Simulation summary

regular As-As bond with added 2 F near the interface of Al2O3 on As-terminated In0.5Ga0.5As(001), in the In0.5Ga0.5As, 1.2 Å away from interface 1 with Al2O3, top (001) face, arsenic termination
functional: r²SCAN
remark: one site in one model; one charge is only metastable; the passivant doesn't stay bonded at the defect; the defect moves or rebonds away from this site; includes a wider rearrangement of the stack; the same calculation in HSE06 missed its lab check
Fermi level position above the In0.5Ga0.5As VBM where the stable charge state changes between +2 and 0: -0.33 eV
Fermi level position above the In0.5Ga0.5As VBM where the stable charge state changes between +1 and 0: -0.94 eV
Fermi level position above the In0.5Ga0.5As VBM where the stable charge state changes between 0 and -1: 0.68 eV
Fermi level position above the In0.5Ga0.5As VBM where the stable charge state changes between 0 and -2: 0.43 eV